Calculations on a Zn atom (bonded to 4 O; 3.78 Å from the defect) at interstitial H (charge -1; as H on metal; nearest metals Zn at 1.7 Å, Zn at 1.7 Å, Ga at 3.3 Å, Zn at 3.5 Å and In at 3.7 Å) in InGaZnO4 (amorphous, low density, 5.53 g/cm³) with LAK on r2SCAN geometries (remark: such values missed their lab check; a learned potential made the glass; usually not the lowest form at this charge) yield a quadrupole coupling C_Q of ⁶⁷Zn of 29.2 MHz.